DFT results

* orthorhombic Ta2WAu [Ama2]: r2SCAN meta-GGA mean distance from Ta to its 14 nearest neighbours 2.998 Å